First-principles data

compound; space group; case; method; remark; result
adsorbed SiH3Cl on NiSi(111) (mixed Ni/Si termination, Ni precoverage 7.8 nm⁻²); -; 1.16 nm² cell; rev-vdW-DF2; "this method missed its lab check on clean surfaces; an adsorbed state may be short-lived; it may split as it lands; it binds differently on the clean surface"; shift in adsorption energy vs. the clean surface (positive if weaker) -1.15 eV
amorphous GaZnO_x (Ga/Zn = 2/1); -; "O atom (of a hydroxyl; neighbours Ga at 1.84 Å (which has 4 O), Zn at 1.89 Å (4 O); H at 0.987 Å; 0.99 Å from the defect) at interstitial H (charge +1; as a hydroxyl; nearest metals Zn at 2.4 Å, Ga at 2.5 Å, Ga at 2.8 Å, Ga at 2.8 Å and Ga at 2.9 Å), 1 eV broadening, energy scale calibrated to ZnO's measured peak"; r²SCAN with a full core hole; "not checked against measurements; a learned potential made the glass; includes a lasting rearrangement of the glass"; "O K-edge absorption cross section at the 1st of 2 peaks 1.30 Mb; σ_abs at O K-edge peak 2 of 2 1.45 Mb"
amorphous In-Ga oxide (In:Ga = 1:5); -; "O atom (bonded to 3 Ga; 3.48 Å from the defect) (the higher in coupling of 2 such) at an O vacancy (charge +2; the missing O was bonded to 3 Ga; nearest metals Ga at 2.2 Å, Ga at 2.6 Å, Ga at 2.9 Å, Ga at 3.1 Å and Ga at 3.1 Å)"; HSE06 on r²SCAN geometries; "such values missed their lab check; a learned potential made the glass"; C_Q(¹⁷O) 6.58 MHz
the aqueous oxidation of the Si-Si bond of Si(SiH3)F2-SiH3 (a cluster model of silicon) by HO2⁻; -; 4 further explicit waters, etchant at 1 mol/L, multistep oxidation; ωB97M-V/SMD//B3LYP-D4; this method missed its lab check; "Gibbs free energy of the reactant complex relative to the separated reactants at 25 °C 17.0 kJ/mol; relative Gibbs energy of the intermediate adduct (25 °C, separated reactants taken as zero) -49.0 kJ/mol; relative Gibbs energy of TS2 at 25 °C (forming Si-O, breaking Si-Si and O-O, transferring H, separated reactants = 0) -14.0 kJ/mol; product-complex free energy at 25 °C, referenced to the free reactants -597.8 kJ/mol"
single Si vacancy in the near-interface region of HfSiO4 on (001)-oriented Si; -; 8.6 Å into the Si from interface 1, the upper (001) face of Si against HfSiO4, at a site bonded to 4 Si; HSE06; "one site in one model; one charge is only metastable; a nearby site is lower; a lower state of another sort isn't counted; this method missed its lab check"; "Fermi energy relative to the Si VBM at which charge states +2 and +1 are equally stable -0.23 eV; Ec − E(+2/+1), Si 1.35 eV; defect level (+2/+1) above EV of a-HfSiO4 2.62 eV; conduction band minimum of amorphous HfSiO4 minus the (+2/+1) charge transition level 3.28 eV"
fluorinated m-HfO2(001) with 7.6 bridging F/nm²; -; "Cl atom (bonded to Ti; Cl-Ti 2.17 Å) of intact adsorbed TiCl4, coverage 0.95 per nm²"; r²SCAN ΔSCF on r²SCAN+rVV10 geometries; "not checked against measurements; one of several forms of this termination; the surface is metastable, as it has a lower form"; "ΔBE(Cl 2p3/2) vs. Cl bonded to Ti in TiCl4(g) -1.25 eV; initial-state term of ΔEB(Cl 2p3/2) relative to Cl attached to Ti in TiCl4 gas -0.10 eV; final-state component ΔE_final of the Cl 2p3/2 shift from Cl bonded to Ti in TiCl4 gas -1.15 eV"
ZnS; P63mc; wurtzite structure, in tension along [0001], other stresses relaxed; r2SCAN; this method missed its lab check; "theoretical tensile strength, taken at the first true-stress peak 12.9 GPa; ideal strength normalized by Young's modulus 0.100"
ZrSi2; Cmcm; Ti incorporated on the Zr sublattice; r2SCAN; not checked against measurements; dissolution energy of Ti with elemental bulk Ti and Zr as reference states 0.62 eV
a-SiOₓ (x = 1.75, Si40O70 model); -; reaction Si-Si + HBr → Si-Br + H-Si of one molecule with one Si-Si bond, at one 2.37 Å bond picked for a low transition state, with the attacked Si bonded to 3 O and 1 Si, and the leaving Si to 3 O and 1 Si at angles of 107°, 110° and 112° to the bond, at the transition state; r²SCAN+rVV10; "the glass is a bond-switching model; other bonds change too"; "Bader charge on Si at the site of attack 3.02 e; q_Bader(leaving Si) 2.85 e; Bader charge of the molecule-derived Br -0.45 e; QTAIM charge of the transferred H atom -0.55 e"
a Si dangling bond (backed by three O) near the interface of SiO2 on Si0.5Ge0.5(001) strained to Si; -; 3.6 Å into the amorphous SiO2 from interface 2, total charge 0, reaction: Si-H + HCl → Si-Cl + H2; HISS; "one path at one site in one model; not checked against measurements"; "initial-state energy relative to the isolated neutral passivated site and gas-phase HCl 0.06 eV; energy at the top of the reaction barrier, taking the isolated uncharged passivated site plus HCl in vacuum as zero 1.91 eV; reaction energy ΔEr with non-interacting reactants and non-interacting products -0.68 eV"
β-ZrF4(100) with one added ZrF4 unit; -; reaction Zr* + 4 F* + 3 Si(CH3)3(OCH3)(g) → ZrF(OCH3)3(g) + 3 SiF(CH3)3(g) at the added Zr atom (originally bonded to 6 F), 1.54 nm² cell; rev-vdW-DF2//r²SCAN+rVV10; r2SCAN+rVV10 missed its lab check on which materials etch; overall ΔE per removed atom 1.09 eV
gaseous SiBr(NMe2)3; -; name: bromotris(dimethylamino)silane; G0W0@ωB97X-D3(BJ)//ωB97X-D3(BJ); not checked against measurements; "BE of occupied level 13 (levels counted from the highest, degeneracies grouped) 20.4 eV; BE of occupied level 14 (levels counted from the highest, degeneracies grouped) 21.2 eV; BE of occupied level 15 (levels counted from the highest, degeneracies grouped) 23.0 eV; BE of occupied level 16 (levels counted from the highest, degeneracies grouped) 23.2 eV; BE of occupied level 17 (levels counted from the highest, degeneracies grouped) 27.6 eV; BE of occupied level 18 (levels counted from the highest, degeneracies grouped) 28.2 eV"
Ge(100)-(2×1) with singly Cl-capped dimer atoms and 1.6 O/nm² adsorbed; -; 1.28 nm² cell; r²SCAN+rVV10; "a rebuilt layer, which a real surface needn't reach; this method missed its lab check on level shifts"; "VBM of the upper half of the slab vs. vacuum -6.39 eV; E_CBM − E_vac for the slab's top half -5.08 eV"
Ni(iPr-amd)2 adsorbed on Al/Ni-terminated NiAl(110) precovered with 2.4 CH3 per nm²; -; 1.64 nm² cell, iPr-amd: N,N'-diisopropylacetamidinate; rev-vdW-DF2; -; "shortest Ni-Al distance (adsorbate Ni, surface Al) 2.29 Å; minimum Ni-Ni bond length between adsorbate and surface 2.51 Å"
amorphous InZnO_x (In/Zn = 1/3); -; "Zn atom (bonded to 4 O; 3.71 Å from the defect) at an O vacancy (charge +2; the missing O was bonded to 1 In and 3 Zn; nearest metals Zn at 2.2 Å, Zn at 2.2 Å, In at 2.6 Å, Zn at 2.6 Å and Zn at 3.5 Å)"; HSE06 on r²SCAN geometries; "such values missed their lab check; a learned potential made the glass"; nuclear quadrupole coupling constant C_Q of ⁶⁷Zn 26.3 MHz
0.25 ML O(hcp)/Ru(0001)-(2×2); -; "Cl atom (bonded to W; one of 2 alike) of intact adsorbed WCl5, coverage 0.99 per nm²"; RPBE ΔSCF on r²SCAN+rVV10 geometries; its lab check passed, but had no case like this; Cl 2p3/2 core-level binding energy relative to EF (calibrated against one experimental peak) 197.58 eV